Computed values

Hf2Sn3S10 (P-3m1), neutral Hf vacancy, 45-atom cell; HSE06+D3(BJ); calculated largest eigenvalue gap in the neighborhood of the Fermi level: 1.688 eV; calculated ε(lowest unoccupied) − ε(highest occupied): 1.688 eV